Calculations on Fe3 Hf4 Ir1 (space group P4/mmm, No. 123) with BEEF-vdW yield a net magnetization of 0.10 Bohr magnetons per atom.

Calculations on Ag1 Au1 Hf1 Hg1 Li2 (space group Pc, No. 7) (2 + 2 superlattice) with r2SCAN yield a formation enthalpy of -0.18 eV per atom.

With LDA, we obtain for Ir2 Rh2 Y3 Zr1 (space group P4mm, No. 99) (2 + 2 superlattice) a theoretical VBM–CBM gap of 0.00 eV.

With PBEsol, we obtain for ordered SrMg0.5Zn0.5PF (space group P2_1/m, No. 11) (2 + 2 superlattice) a formation enthalpy of -2.00 eV per atom.